crystal	space group	functional	result
ordered Cs₀.₅Rb₀.₅Ag₃Se₂	Cm, #8	HSE	mean nearest-neighbour (NN) distance of cesium for a coordination number of 20 4.102 angstrom; mean nearest-neighbour (NN) distance of rubidium for a coordination number of 20 4.094 angstrom
CsAgS₃	C2/c, #15	HSE	mean nearest-neighbour (NN) distance of cesium for a coordination number of 20 4.132 angstrom